YPd3Al2 (space group P63/mmc), Co substituting for Pd (4-fold site), 1 in 24 by r2SCAN meta-GGA -> lattice parameter a 4.317 Å, cell length c 12.68 Å, average distance from the dopant site to its 4 nearest neighbors 2.464 Å, ΔV_atom/V_atom -0.679 %
Ga2S2Te (space group I41md), Ta substituting for Ga, 1 in 16 by SevenNet-0 (machine-learned potential) -> substitutional energy 0.14 eV